{"compound": "CsSrFe2Br8", "space_group": "P-1", "method": "r²SCAN+U+rVV10", "mean Cs Bader volume [Å^3]": 39.6, "mean Sr Bader volume [Å^3]": 20.0, "mean Fe Bader volume [Å^3]": 13.5, "mean Br Bader volume [Å^3]": 40.8}